Computed values

With PBEsol, we obtain for Fr2NiH4 [I4/mmm] an E_form of -0.16 eV per atom.
In experiments on CoAl (Pm-3m), the formation enthalpy is -26.4 kcal/mol (CsCl type). Calculations on B2 cobalt aluminide [Pm-3m] with PET-OMat-S (machine-learned potential) yield an E_form of -0.61 eV per atom.